In2Pt4HfSc (P-6m2, hexagonal) | DFT-r2SCAN | minimum platinum–indium bond distance d_min: 2.67 Å | NN Pt–Pt separation: 2.69 Å | minimum hafnium–platinum bond distance d_min: 2.91 Å | minimum scandium–platinum bond distance d_min: 2.93 Å
MgNiCo2O6 (P-1) | r2SCAN+U shifted to the HSE06 gap | n(589 nm) at 32° from c: 2.45 | real part of the refractive index at 589 nm with the electric field 55° off the a axis: 2.80 | real part of the refractive index at 589 nm with the electric field 37° off the a axis: 3.86
WGeAs (C2/m, monoclinic) | DFT-r2SCAN | principal EFG component V_zz at the As site: 14.2 ×10²¹ V/m² | EFG asymmetry (As): 0.91 | magnitude of e²qQ/h at the As site: 107 MHz | highest As NQR frequency: 60.5 MHz
FrLiTe (P4/nmm) | r2SCAN+rVV10 shifted to the HSE06 gap | RI at 589 nm (polarization ⊥ c): 2.38 | refractive index n_c at 589 nm: 2.34
XeF4 (P21/c, monoclinic) | r2SCAN+rVV10 | shear modulus: 8.5 GPa | tensile modulus: 22.0 GPa | Poisson coefficient: 0.30 | volumetric mass density: 4.40 g cm⁻³ | bulk modulus: 17.8 GPa | elastic anisotropy (universal index): 3.2 [experiment: density = 4.07 g/cm³ (solid)]
Rb3NdTm2O6 (C2/m) | DFT-r2SCAN | V/N: 17.2 Å³ per atom
Ca2TeO5 (C2/c, monoclinic) | DFT-r2SCAN | ΔE_f: -2.34 eV/atom
Pt5InGa (P4/mmm) | DFT-r2SCAN | reflectivity for light of wavelength 450 nm: 62 % | reflectivity for light of wavelength 550 nm: 60 % | reflectivity for light of wavelength 633 nm: 58 % | reflectivity for light of wavelength 650 nm: 58 %
Zn3V (R-3m, rhombohedral) | DFT-r2SCAN | NN V–V separation: 2.55 Å | NN Zn–Zn separation: 2.55 Å
AuKFr2F6 (Fm-3m, cubic) | r2SCAN shifted to the HSE06 gap | refractive index in the long-wavelength limit: 1.63 | electronic dielectric constant: 2.66 | refractive index at 589 nm: 1.66 | ν_d: 24 | direct absorption edge (α = 1 μm⁻¹): 3.08 eV | calculated energy difference ΔE (absorption onset minus band gap): 0.00 eV
Ca2Ni4GaAs3 (P-4m2) | DFT-r2SCAN | spectral extent of optical hyperbolicity: 0.00 eV | mean imaginary dielectric constant ε₂ due to interband transitions at wavelengths of 800 to 2500 nm: 26
AlZnYCa (F-43m, cubic) | DFT-r2SCAN | Y 4d electron count per atom (filled states): 2.4 | centroid of the occupied Y 4d PDOS (E_F = 0): -1.87 eV | Zn 3d electron count per atom (filled states): 10 | centroid of the occupied Zn 3d PDOS (E_F = 0): -7.33 eV | Al 3p electron count per atom (filled states): 3.0 | centroid of the occupied Al 3p PDOS (E_F = 0): -1.60 eV